tetragonal ordered In₀.₅Al₀.₅Bi in P4̄m2 was studied in r2SCAN meta-GGA, where its lowest q = 0 optical phonon frequency ν_opt (minus sign if imaginary) equals 24.97 1/cm.
Within r²SCAN+D4, SrCu2O2 in I41/amd is found to have a lowest q = 0 optical phonon frequency ν_opt (minus sign if imaginary) of 56.07 1/cm, an orientationally averaged electronic relative permittivity εr,∞ of 5.588, a n_avg (long-wavelength limit, mean over directions) of 2.364 and a ne − no of -0.071.
Within DFT (PBEsol), rhombohedral Ir₄Cu₃ in R3 (at 10 GPa) is found to have a lowest q = 0 optical phonon frequency ν_opt (minus sign if imaginary) of 108.4 1/cm.
Ta2NbWRu2 in Cmmm was studied in PET-OMAD-S (machine-learned potential), where its lowest q = 0 optical phonon frequency ν_opt (minus sign if imaginary) equals 105.8 1/cm.